Calculations on orthorhombic ScZn$_{2}$Ge$_{2}$ (Cmcm) with r²SCAN yield an ω$_{p}$ of 5.04 eV, a root mean square (RMS) electron velocity on the Fermi surface of 8.02 ×10⁵ m/s, a product of resistivity and mean free path of 16.6 ×10⁻¹⁶ Ω m², a minimum plasma frequency of 4.00 eV, a largest principal value of ω$_{p}$ of 5.62 eV and a best-axis ρλ of 13.9 ×10⁻¹⁶ Ω m².